r2SCAN+U predicts that rhombohedral Li2MgMnF6 (R3) has an opposite-spin valence band edge below the VBM of 2.90 eV and an absolute difference between majority- and minority-spin CBM energies of 0.61 eV.
r2SCAN predicts that Mg4Pd3Pt2 (P-3m1) has an interband imaginary permittivity ε″ at 3 eV of 8.7 and an interband imaginary permittivity ε″ at 5 eV of 4.8.
r2SCAN gives triclinic AgCuF3 (P-1) a CBM effective mass of 7.10 mₑ.
r2SCAN+U gives monoclinic La4Ti9Si4O30 (C2/m) a V/N of 11.8 Å3/atom.